{"formula": "Ga2AlInO6", "sg": "R3, No. 146", "xc": "SevenNet-l3i5 (machine-learned potential)", "K0 [GPa]": 188}
{"formula": "L12 Pd3Au", "sg": "Pm-3m, No. 221", "xc": "PBE", "K0 [GPa]": 161}